Crystal & System & Method & Remark & Result \\
\hline
5-layer stack of InSe in AbbA CaaC BccB CaaC AbbA stacking & sites lettered from the bottom, anions in capitals & r2SCAN+rVV10 & not checked against measurements & avg. ESP at layer 5 atoms minus avg. ESP at layer 4 atoms (bottom-up numbering) -15.4 mV; charge transfer (CT) in electrons from lower layer 4 to upper layer 5 0.42 ×10¹² cm⁻² \\
interstitial H in amorphous In-Sn-Zn oxide (In:Sn:Zn = 1:1:1) & 150-atom sample no. 6, Fermi level at the conduction band minimum, against ½H2 & hybrid DFT (HSE06) & a learned potential made the glass; the activation energy is too high, to judge by measurements on In-Ga-Zn oxides & sum of the lowest formation energy and the long-range migration barrier, charge +1 0.05 eV \\